Computed values

We ran r2SCAN+rVV10 on single Ti atom on free-standing ML 1H-MoS2 with a pair of nearest-neighbour vacant S columns (at the first-order saddle point of the penetration path) and found that its absolute out-of-plane displacement from the sheet mid-plane is 0.56 Å, its net Bader charge of Ti is 1.29 e, its Hirshfeld spin moment of Ti is 0.00 Bohr magnetons, its total spin magnetic moment is 0 Bohr magnetons, its d_min(Ti–S) is 2.38 Å and its d_min(Ti–Mo) is 2.46 Å.